{"compound": "cubic TaNiSi", "space_group": "F-43m", "system": "ε_biax = +1% in the (001) plane", "method": "DFT (LDA)", "volume [Å³/atom]": 14.5}